Calculated properties

SiGe (space group Imm2) by SevenNet-l3i5 (machine-learned potential) -> modulus of rigidity (Hill average) 38.64 GPa, E_Hill 99.49 GPa, polycrystalline Poisson's ratio ν (Hill average) 0.287, Vickers hardness HV from an empirical formula 5.834 GPa, longitudinal wave velocity of the polycrystalline aggregate 5.830 km/s, shear sound speed (polycrystalline) 3.184 km/s
ZnAg3 (space group Cmmm) by PET-OMat-S (machine-learned potential) -> modulus of rigidity (Hill average) 22.46 GPa, E_Hill 62.01 GPa, polycrystalline Poisson's ratio ν (Hill average) 0.380, longitudinal wave velocity of the polycrystalline aggregate 3.512 km/s, shear sound speed (polycrystalline) 1.543 km/s, elastic Debye temperature θD 201.3 K
Sn3SiC4 (space group P-43m) by SevenNet-l3i5 (machine-learned potential) -> modulus of rigidity (Hill average) 78.53 GPa, E_Hill 196.8 GPa, C11 193.0 GPa, C12 102.6 GPa, C44 113.7 GPa, polycrystalline Poisson's ratio ν (Hill average) 0.253
Mg2CdZn3Se6 (space group P3m1) by MACE-MPA-0 (machine-learned potential) -> modulus of rigidity (Hill average) 19.57 GPa, E_Hill 51.86 GPa, C11 76.52 GPa, C12 38.97 GPa, C13 30.35 GPa, C33 91.95 GPa
hexagonal cadmium(II) telluride by DFT-LDA -> modulus of rigidity (Hill average) 14.75 GPa, E_Hill 39.99 GPa, C11 66.81 GPa, C12 38.33 GPa, C13 31.42 GPa [experiment: CdTe (F-43m): shear modulus = 13.9 GPa (polycrystal); CdTe (zincblende, F-43m): Young's modulus = 37 GPa]
SrSnTi2O6 (space group P4/mmm) by MACE-MPA-0 (machine-learned potential) -> modulus of rigidity (Hill average) 91.85 GPa, E_Hill 235.4 GPa, C11 303.9 GPa, C12 113.7 GPa, C13 115.4 GPa, C33 318.0 GPa
TlSe-type InTlTe2 (space group I4/mcm) by DFT (PBEsol) -> modulus of rigidity (Hill average) 15.49 GPa, E_Hill 38.94 GPa, C11 40.30 GPa, C12 17.53 GPa, C13 16.52 GPa
niobium monoarsenide (space group I4_1md), on the lattice of NbP by DFT (PBEsol) -> modulus of rigidity (Hill average) 110.2 GPa, E_Hill 291.0 GPa, C11 411.7 GPa, C12 251.6 GPa, C13 209.4 GPa, C33 312.1 GPa